First-principles data

Q: What does r2SCAN give for Hg2Co7La (R3m, no. 160)?
A: The maximum local moment m_max is 2.02 Bohr magnetons, the μ0M is 0.94 T, the absolute DOS spin polarization at EF is 39 % and the magnetic energy difference ΔE = E_other − EFM (lowest-energy other order) is 15 meV per magnetic atom.

Q: What does r2SCAN give for the (111) surface of ordered In1.5Al0.5O3 (Ia-3, no. 206)?
A: The ionization energy is 6.21 eV.

Task: estimate the r2SCAN+rVV10 result for the (0001) surface of ZnSbSe2S (P-3m1, no. 164).
Answer: workfunction 6.34 eV

Q: What does r2SCAN+U give for TiFe8O14 (R3, no. 146)?
A: The net spin moment is 0.43 μB/atom.

Q: What does r2SCAN give for SrMg2F6 (P-31m)?
A: The net spin moment is 0.00 μB/atom.

Task: estimate the LDA against the same mixture relaxed again result for IrMnHf2 (Fm-3m, no. 225) (compare: mixture).
Answer: E(compound) − E(competing-phase mixture) in DFT-LDA -12 meV/atom

Task: estimate the HSE06 result for WYN3 (C2/c, no. 15).
Answer: computed Eg 3.38 eV

Q: What does r2SCAN give for SiTeS (P2_1/c, no. 14)?
A: The electronic dielectric permittivity εel (r2SCAN meta-GGA) is 6.25.